Simulation summary

## RbCuAl(PO4)2 (space group P21/c)
DFT (r2SCAN) results
energy above the hull (EAH): 0.0 meV atom⁻¹
cohesive energy: 5.32 eV atom⁻¹
mass density: 3.69 g/cc

## intermetallic BaRhZnIn2 (space group P4/mmm)
DFT (r2SCAN) results
5p-projected electron count per Ba site in the occupied bands: 5.9
DOS-weighted average of E − E_F over occupied Ba 5p states: -14.19 eV
4d-projected electron count per Rh site in the occupied bands: 8.5
DOS-weighted average of E − E_F over occupied Rh 4d states: -2.77 eV
3d-projected electron count per Zn site in the occupied bands: 10
DOS-weighted average of E − E_F over occupied Zn 3d states: -7.15 eV

## intermetallic SrCuAl3 (space group I4mm)
DFT (r2SCAN) results
plasma energy: 5.61 eV
rms electron group velocity at E_F: 8.37 ×10⁵ m/s
product of electrical resistivity ρ and carrier mean free path λ: 13.3 ×10⁻¹⁶ Ω m²
minimum plasma energy ħω_p: 5.52 eV
largest principal plasma frequency: 5.66 eV
resistivity–mean free path product along the best axis: 12.7 ×10⁻¹⁶ Ω m²

## BiSnSbO6 (space group P-31c)
DFT (r2SCAN) results
Bader partial charge averaged over Bi sites: 2.11 e
Bader partial charge averaged over Sn sites: 2.56 e
Bader partial charge averaged over Sb sites: 3.04 e
Bader partial charge averaged over O sites: -1.29 e

## Zr3RhPt2In2Al (space group Amm2)
DFT (r2SCAN) results
ħω_p (intraband, unscreened): 2.98 eV
smallest principal Drude plasma energy ħω_p: 1.02 eV
energy of the lowest plasmon mode: 14.59 eV
solar-weighted absorptance of an optically thick sample: 47 %
visible transmittance T_vis at a film thickness of 10 nm: 18 %
width of the hyperbolic region: 0.41 eV

## NaAcCd2O4 (sodium actinium cadmium oxide) (space group I4/mmm)
DFT (r2SCAN) results
V/N: 14.7 Å³/atom

## MgPd3B (magnesium palladium boride) (space group P4/mbm)
DFT (r2SCAN) results
Pd 4d partial density of states at the Fermi level per eV per Pd atom: 0.24
B 2p partial density of states at the Fermi level per eV per B atom: 0.45

## SbF3 (antimony trifluoride) (space group P212121)
r2SCAN shifted to the HSE06 gap results
direct optical absorption onset E_onset at 1 μm⁻¹: 6.26 eV
computed energy difference ΔE (absorption onset minus band gap): 0.20 eV
direct optical absorption onset E_onset at 10 μm⁻¹: 6.37 eV
optical absorption coefficient for vertical transitions at a wavelength of 589 nm: 0.00 per μm
theoretical maximum power conversion efficiency of a 0.5 μm thick solar cell from direct absorption: 0.0 %